Calculated properties

ZnSnSb2 [I-42d]
functional: r2SCAN+rVV10
ΔHf: -0.08 eV atom⁻¹

pirquitasite (SnZnAg2S4) [I-4]
functional: r2SCAN+rVV10
ΔHf: -0.48 eV atom⁻¹

Li4TeCl2 [Fddd]
functional: r2SCAN+D4
ΔHf: -1.64 eV atom⁻¹

Pd6NiV [Pm]
functional: r2SCAN
ΔHf: -0.12 eV atom⁻¹

CdK2SiO4 [I-4]
functional: r2SCAN
ΔHf: -2.21 eV atom⁻¹

NiCoGd3 [C2/m]
functional: r2SCAN
ΔHf: -0.14 eV atom⁻¹

BiCe2N2 [I4/mmm]
functional: r2SCAN
ΔHf: -1.48 eV atom⁻¹

Rb3PS4 [Pnma]
functional: r2SCAN+rVV10
ΔHf: -1.21 eV atom⁻¹